First-principles data

Calculations on the reaction cyclo[CCHCH2CH(O)CHCH]* + O* → cyclo[CCHCHCH(O)CHCH]* + OH* on Ru(10-15) with RPBE//rev-vdW-DF2 (remark: not checked against measurements) yield a ΔE_rxn (species adsorbed separately) of -0.24 eV.
Calculations on a Zn atom (with a share of the trapped electrons; neighbours O at 1.98 and 2.07 Å; nearest metal Zn at 2.41 Å; 2.55 Å from the defect) at an O vacancy holding one H (charge -1; as H on metal; the missing O was bonded to 2 In and 2 Zn; nearest metals In at 2.2 Å, In at 2.2 Å, Zn at 2.5 Å, Zn at 2.9 Å and Zn at 3.0 Å) in amorphous In-Ga-Zn-O (In:Ga:Zn = 2:1:2) with r2SCAN meta-GGA (remark: such values missed their lab check; a learned potential made the glass; it may ionize in a larger cell; metals trap two of the electrons, and in HSE06 such forms are almost never as stable as charge +1; includes a lasting rearrangement of the glass) yield a zinc-67 quadrupolar coupling C_Q of 35.2 MHz and a η (EFG) of 0.55.
Calculations on the reaction O-H* + MoCl5 → O-MoCl4* + HCl (first ligand exchange) on hydroxylated (1̄11) surface of monoclinic HfO₂, bearing 2.3 terminal and 2.3 bridging OH groups per square nanometre (cell cross-section 1.31 nm² parallel to the surface) with r2SCAN+rVV10 (remark: other bonds change too) yield a Mo-O internuclear distance across the new bond in the optimized product structure of 1.89 Å.
Calculations on a single Ni adatom on a 1-ML pseudomorphic Ni film on Cu(111) with DFT (PBEsol) (remark: the added element's arrangement is assumed) yield a nearest-neighbour distance to Ni at the preferred adsorption site of 2.23 Å, a height above the topmost atom of the clean surface at the most stable adsorption site of 1.62 Å, a Bader charge at the lowest-energy site of 0.09 e, an absolute Hirshfeld spin moment of the adatom at its most stable site of 0.95 Bohr magnetons and a hcp−fcc hollow-site energy difference of -0.027 eV.
Calculations on the non-polar Pbcn phase of ZrO₂ with 12.5% of the cations replaced by Sc and 12.5% by Ta (zero pressure, one Zr₂₄Sc₄Ta₄O₆₄ SQS) with DFT (PBEsol) (remark: not checked against measurements) yield an energy relative to the polar orthorhombic Pca2_1 phase of 67.8 meV per formula unit.
With HISS, we obtain for a defect pair of a Cu interstitial defect and a C substitutional in Si-I (total spin moment of 1 μB in the 0 charge state and 0 μB in the -1 charge state, with a metastable structure in the 0 charge state) (remark: one charge is never the lowest (negative U); the pair isn't bound at some charges; one vibration describes it poorly; such values missed their lab check) a Huang–Rhys factor on the q = 0 potential energy surface, starting from the q = -1 structure of 39, an effective phonon energy ħΩ in charge state 0, along the 0/-1 configuration coordinate of 9 meV, a Huang–Rhys factor on the q = -1 potential energy surface, starting from the q = 0 structure of 36, an effective phonon energy ħΩ in charge state -1, along the 0/-1 configuration coordinate of 11 meV and a FWHM at 0 K of the luminescence from hole capture by a centre of charge -1 of 0.09 eV.
Calculations on a vacancy of In next to a vacancy of O in InGaZnO4 (P2/m) (with its cations ordered, on the In site with 6 O neighbours at a mean 2.19 Å and the O site with 3 In + 1 Zn neighbours at a mean 2.12 Å, net spin 1 μB at charge +2 and 2 μB at charge +1, in a metastable form at charge +1) with HSE06 hybrid DFT (remark: one charge is never the lowest (negative U); such barriers missed their lab check, and real ones can be far lower) yield a classical hole-capture energy barrier from the crossing of the configuration-coordinate curves, initial charge +1 of 1.09 eV.
Calculations on the acac-release step BHOC(CH₃)(CHC(CH₃)(O))* ⟶ acac* + BH* at the Rh(211) surface (acac: acetylacetonate) with harmonic transition-state theory on r2SCAN+rVV10//rev-vdW-DF2 (remark: the same calculation in rev-vdW-DF2 missed its lab check on barriers; a bond is so stretched that an adsorbate may be little more than its pieces; the slab's lower magnetic state isn't used; further bonds break past the saddle) yield a 200 °C forward rate constant, log10(k/s⁻¹) of 7.7, a 300 °C forward rate constant, log10(k/s⁻¹) of 8.6 and a 400 °C forward rate constant, log10(k/s⁻¹) of 9.2.
Calculations on the aqueous cleavage of the Si-O bond of Si(CH3)3-OSi(OH)3 (a cluster model of a silylated oxide or low-k film) by NH3 (direct mechanism with no adduct intermediate, 3 additional explicit waters, etchant concentration 1 mol/L) with LC-ωPBE-D3(BJ)/SMD//B3LYP-D4 (remark: this method missed its lab check) yield a Gibbs energy change ΔG for forming the prereaction complex from the separated reactants at 25 °C of 27.4 kJ/mol, a Gibbs energy of activation Δ‡G at 25 °C referenced to the separated reactants (Si–N bond making, Si–O bond breaking) of 108.6 kJ/mol and a relative Gibbs energy of the post-reaction complex (25 °C, separated reactants as zero) of 75.7 kJ/mol.
Calculations on Zr-site W in ordered Hf₀.₅Zr₀.₅O₂ (No. 65) (best-case growth conditions for incorporation, μ_W = 0 eV and μ_Zr = -4.94 eV with the elemental standard states as zero) with r2SCAN with HSE06 band edges (remark: the host itself is unstable; the chemical potentials are unsure; not checked against measurements) yield a formation energy (charge +2, Fermi level at VBM) of -5.92 eV, a formation energy (charge +1, Fermi level at VBM) of -2.87 eV, a formation energy (charge 0, Fermi level at VBM) of 0.68 eV, a formation energy (charge -1, Fermi level at VBM) of 4.68 eV and a midgap formation energy of -0.62 eV.
Calculations on a pair of neutral Co and Re atoms in vacuum (in the lowest electronic state located) with scalar-relativistic r2SCAN yield an energy of the highest occupied orbital at an internuclear distance of 0.7 Å of -5.01 eV, an energy of the highest occupied orbital at an internuclear distance of 0.8 Å of -4.72 eV, an energy of the highest occupied orbital at an internuclear distance of 0.9 Å of -4.61 eV, an energy of the highest occupied orbital at an internuclear distance of 1 Å of -4.51 eV, an energy of the highest occupied orbital at an internuclear distance of 1.1 Å of -4.34 eV and an energy of the highest occupied orbital at an internuclear distance of 1.2 Å of -3.91 eV.
With r2SCAN+rVV10, we obtain for CF₄ on an otherwise clean Mo(110) surface (adsorbed as the whole molecule, 0.89 per square nanometre) a surface preparation energy (distortion to the adsorption geometry) of 0.00 eV, an adsorbate preparation energy of 0.00 eV, an adsorbate-surface interaction energy E_int at the adsorbed geometry of -0.21 eV, an E_ads,nl (nonlocal dispersion part of the adsorption energy) of -0.17 eV, a zero-point energy change upon adsorption (ΔZPE) of 0.01 eV and an ω_max of the adsorbate (harmonic) of 1244 cm⁻¹.
Calculations on one Mn atom on free-standing pristine monolayer 1T-HfSe2 with RPBE on r2SCAN+rVV10 geometries (remark: the same calculation in r2SCAN+rVV10 missed its lab check; may not be converged) yield a binding energy at the most stable site, relative to the free atom (positive = bound) of 1.81 eV and a penetration transition-state energy vs. free atom of 0.01 eV.
Calculations on the gas-phase dissociation BeMe2 → BeMe + CH3 with r2SCAN-D4//ωB97X-D3(BJ) (remark: not checked against measurements) yield a BDE at 0 K of 3.68 eV.
Calculations on the reaction SiHCl* → SiCl* + H* on Si-terminated tetragonal WSi2(112) with harmonic transition-state theory on r2SCAN+rVV10//rev-vdW-DF2 (remark: the same calculation in rev-vdW-DF2 missed its lab check on barriers; the barrier may be too low, as DFT didn't follow the whole path) yield a 200 °C forward rate constant, log10(k/s⁻¹) of 6.1, a 300 °C forward rate constant, log10(k/s⁻¹) of 7.2, a 400 °C forward rate constant, log10(k/s⁻¹) of 8.1 and a log10 of the reverse rate coefficient in s⁻¹ per surface site at 300 °C, for unit coverages of the reacting species of 5.5.
With HSE06 hybrid DFT, we obtain for F on O's site next to a vacancy of Ga in β-Ga2O3 (C2/m) (charge +1, spin 3/2, on the Ga site with 4 O at a mean 1.84 Å and the O site with 3 Ga at a mean 1.91 Å, about Cs symmetry, nucleus: O with 3 Ga at 2.01 to 2.06 Å, 3.03 Å from the atom with the most spin) (remark: the ground state is unsure) an isotropic ¹⁷O hyperfine constant A_iso of -16.7 MHz, an anisotropic ¹⁷O hyperfine coupling constant b (A∥ = a + 2b) of -43.2 MHz, an eQV_zz/h at the ¹⁷O nucleus of -14.2 MHz, a quadrupole asymmetry parameter of 0.02, a N↑ − N↓ in the atom's Voronoi cell of 0.865 electrons and a s-orbital spin population in the atom's PAW sphere of 0.013 electrons.